Calculated properties

[GW (G₀W₀@HSE06)] In3AgSb2Te2 (#115): theoretical bandgap = 0.53 eV
[HSE] Fr2TeBr4Cl2 (#139): theoretical bandgap = 2.66 eV
[HSE] Mn(NH2)2F2 (C2/m): theoretical bandgap = 3.12 eV
[HSE] MoNaFr2Cl6 (#225): theoretical bandgap = 3.60 eV
[r²SCAN] VLi2KO4 (#121): theoretical bandgap = 4.20 eV
[HSE] CrCaLi3N3 (#148): theoretical bandgap = 1.90 eV
[r²SCAN] YHf2F11 (Ibam): theoretical bandgap = 7.30 eV
[r²SCAN] ZnAgBaF7 (#14): theoretical bandgap = 1.14 eV
[HSE] LiAgTc2O8 (P-3m1): theoretical bandgap = 3.56 eV
[HSE] AgBaTeF (#129): theoretical bandgap = 2.52 eV
[r2SCAN+rVV10] KCuGa2Cl8 (P-3): theoretical bandgap = 2.09 eV
[HSE] ErPm2Li3Se6 (#12) (remark: 4f levels left out): theoretical bandgap = 2.24 eV
[r²SCAN] Fe9Ta2Y (#166): theoretical bandgap = 0.00 eV
[HSE] PuZnTlS3 (#63): theoretical bandgap = 2.21 eV
[HSE] YTbSi2O7 (#5) (remark: 4f levels left out): theoretical bandgap = 6.54 eV
[HSE] LiLaCe2N4 (Cmcm): theoretical bandgap = 1.78 eV